compound	symmetry	functional	result
monoclinic NbP<sub>4</sub>O<sub>12</sub>	No. 15	r2SCAN meta-GGA	electron DOS effective mass 17 m₀; CB effective density of states at room temperature 1.7e+21 cm^-3; separation between the lowest conduction band and the next one of the same spin 0.03 eV; DOS effective mass m*<sub>DOS</sub> (holes) 18 m₀; effective DOS N<sub>v</sub> (T = 300 K) 1.9e+21 cm^-3; separation of the two highest valence bands in the VBM spin channel 3.00 eV
C7H4Cl5FOTi	P21/c	r2SCAN+rVV10	⟨V<sub>Bader</sub>⟩(Ti) 8.1 Å³; ⟨V<sub>Bader</sub>⟩(H) 6.0 Å³; ⟨V<sub>Bader</sub>⟩(C) 9.8 Å³; ⟨V<sub>Bader</sub>⟩(O) 13.8 Å³; ⟨V<sub>Bader</sub>⟩(Cl) 30.6 Å³; ⟨V<sub>Bader</sub>⟩(F) 17.1 Å³
La3Re2O9	P-1	HSE06 hybrid DFT	calculated minimum direct energy gap 1.31 eV; calculated electronic band gap E<sub>g</sub> with SOC included 1.22 eV; calculated lowest direct energy gap with spin–orbit effects 1.31 eV
tetragonal HfGeTe	No. 129	HSE06 hybrid DFT	calculated electronic band gap E<sub>g</sub> with SOC included 0.00 eV
trigonal Cs<sub>2</sub>NaCrCl<sub>6</sub>	No. 164	r2SCAN+U+rVV10	net magnetization 0.00 μ_B/atom
Ag3Zn8	C2/m	r2SCAN meta-GGA	V/N 14.8 A^3/atom
monoclinic SrYScTe<sub>4</sub>	No. 10	r2SCAN+rVV10 shifted to the HSE06 gap	calculated optical absorption onset relative to E<sub>g</sub> 0.98 eV; direct-transition absorption onset at α = 10 × 10⁴ cm⁻¹ 2.27 eV; coefficient of direct absorption for 589 nm light 4.0 per μm; photovoltaic efficiency limit of a 0.5 μm film from direct optical transitions 12.0 %
monoclinic Rh<sub>4</sub>InSb<sub>3</sub>	No. 6	r2SCAN meta-GGA	real part of the dielectric function at 633 nm 3.6; imaginary dielectric function ε<sub>2</sub>(633 nm) 21